DFT results

At the DFT-r2SCAN level, Ba2Ca3Si7 in P-62m shows a colour CIELAB (L*) of 68, a colour CIELAB (a*) of -3, a colour CIELAB (b*) of -7 and a colour CIELAB (C*) of 8. According to r2SCAN + SOC, C12H15N7O2 in P2_1/m has a r2SCAN gap with the coupling of 3.30 eV. At the DFT-r2SCAN level, the La-Y-Ru compound LaYRu4 in R3m shows a largest spin moment within a sphere of 0.23 μB. According to DFT-r2SCAN, BaMg4Zn4 in P42/nmc has a states at the Fermi level per eV per atom of its element (Ba 5d) of 1.13 and a states at the Fermi level per eV per atom of its element (Zn 3d) of 0.005.